formula & case & method & remark & core-level C 1s binding-energy shift (relative to C bonded to H and 2 C in gaseous Ni(acac)2) [eV] & initial-state part of the C 1s shift (relative to C bonded to H and 2 C in gaseous Ni(acac)2) [eV] & final-state (screening) part of the C 1s shift (relative to C bonded to H and 2 C in gaseous Ni(acac)2) [eV] \\
\hline
α-cristobalite SiO2(101) with 4.9 single silanols per nm² & C atom (in C5H7NiO2; bonded to H and 2 C) of the adsorbed product of the step O-H* + Ni(acac)2 → O-Ni(acac)* + Hacac, coverage 0.61 per nm² & r2SCAN ΔSCF on r2SCAN+rVV10 geometries & not checked against measurements; the product may have lower forms & 0.56 & 0.94 & -0.38 \\